We ran r²SCAN+SOC on HfZrCSb in P3̄m1 and found that its density of states N(E) averaged over approximately EF ± 0.4 eV is 0.455 states/eV per atom.
When a neutral O interstitial (Oᵢ) in Rh₃Cu in C2/m (32-atom cell) is calculated with optPBE-vdW, the density of states N(E) averaged over approximately EF ± 0.4 eV is 1.315 states/eV per atom.
We ran DFT (r2SCAN) on Ba substituting for Ca in Ca2Rh4InGa3 in C222 (1 in 6) and found that its density of states N(E) averaged over approximately EF ± 0.4 eV is 0.398 states/eV per atom.
When Fe₉PtNi₂ in P4/mmm is calculated with DFT (PBEsol), the density of states N(E) averaged over approximately EF ± 0.4 eV is 1.028 states/eV per atom, the spin polarisation in the vicinity of the Fermi level is -45.82 % and the highest spin magnetic moment among all atomic sites is 2.727 Bohr magnetons.
When RhNiSi₂ in P4mm is calculated with optPBE-vdW, the density of states N(E) averaged over approximately EF ± 0.4 eV is 0.391 states/eV per atom.
When Y2Ge2Bi in P4/mbm is calculated with hybrid DFT (HSE06), the density of states N(E) averaged over approximately EF ± 0.4 eV is 0.441 states/eV per atom.
We ran rVV10 on P substituting for S (site 4 of 7) in Hf3ZrS7Te in P3m1 (1 in 28) and found that its density of states N(E) averaged over approximately EF ± 0.4 eV is 0.191 states/eV per atom.
We ran DFT (PBEsol) on a neutral In-on-Bi antisite in CuIn2Bi2 in C2/c (30-atom cell) and found that its density of states N(E) averaged over approximately EF ± 0.4 eV is 0.405 states/eV per atom.